DFT results

orthorhombic Nb8C3N5 (Amm2), +2.25% uniaxial strain along [010], other dimensions held by MACE-MPA-0 (machine-learned potential) → strain energy per atom 9.987 meV per atom, uniaxial stress (tension positive) 12.46 GPa